Computed values

crystal	symmetry	case	functional	remark	result	expt.
Ru2As3P	Pm	-	DFT (LDA)	doubtful: it includes the strain energy of another functional's geometry	formation energy -0.5 eV/atom	-
Ca4Bi4O8IBr3	Cm	(010) in-plane biaxial strain of -0.5%	DFT-r2SCAN	doubtful: the k-points may have missed a band edge, or a crossing of bands	electron effective mass 0.65 m_e	-
K2NaTa3O9	P-3m1	-2.4% (0001) biaxial strain, out-of-plane dimension fixed	DFT-HSE06	-	mean distance to the nearest neighbour 2.112 Å; shortest distance from Ta to its first shell of neighbours 1.951 Å; longest distance from Ta to its first shell of neighbours 1.956 Å	-
CoPtNi2Si5	Imm2	-	DFT-PBEsol	-	volume 13 Å³/atom	-
Fe13Ge3	Pm-3m	uniaxially strained by -1.5% along [111]	HSE12s	-	calculated band gap 0.0 eV	-
CsTaCl6	R-3	-	WC	-	electron effective mass 0.91 m_e	-
Ti2S	P63/mmc	at the lattice parameters of Hf2S	DFT-r2SCAN	-	calculated band gap 0.0 eV	unstrained Ti2S (Pnnm): band gap 0 eV (metallic, no gap)
TaNbCN	P21/m	-	DFT-r2SCAN	-	density of states within about 0.4 eV of the Fermi level 0.283 states/eV per atom; energy relative to the C2/m order -1.729 meV/atom	-
Cr3Si-type Mo3Al	-	(111) in-plane biaxial strain of +2.25%	DFT-HSE06	doubtful: the average over energy may be far from the value at the Fermi level itself, and can even change the other way	density of states within about 0.2 eV of the Fermi level 0.377 states/eV per atom	-
Ti3Te4	P63/m	-	DFT (LDA)	-	elastic constant C33 106.8 GPa; elastic constant C44 54.85 GPa; Poisson's ratio (Hill average) 0.215; longitudinal speed of sound in a polycrystal 4.142 km/s; transverse speed of sound in a polycrystal 2.496 km/s; elastic Debye temperature 282.2 K	-
Mg2CuAlS4	I-42m	at the lattice parameters of Mg2CuAlSe4	mTASK	doubtful	hole mass (harmonic mean over directions) 6.407 m_e	-
In5As3S3	Pmm2	-	PBE0	-	calculated smallest direct gap 1.639 eV	-
Cr3Ge	Pm-3n	+1% uniaxial strain along [111], other dimensions held	DFT-PBEsol	-	density of states within about 0.2 eV of the Fermi level 0.761 states/eV per atom; energy relative to the unstrained cell 1.182 meV/atom; uniaxial stress, positive in tension 4.167 GPa	-
MgMnCu2N	P4/mmm	-	TPSS	-	formation energy 0.1 eV/atom	-
NiCr2SnO6	R3	(11-20) in-plane biaxial strain of +0.75%	DFT-PBEsol	-	largest spin moment on one atom 2.800 μB; energy relative to the unstrained cell 0.985 meV/atom; mean in-plane stress, positive in tension 2.308 GPa	-
CrPt6Cu	Fm-3m	pressurized to 2 GPa	PBEsol+DMFT	-	largest lasting moment of a d shell in the paramagnet 3.395 μB; largest instantaneous moment of a d shell 3.667 μB	-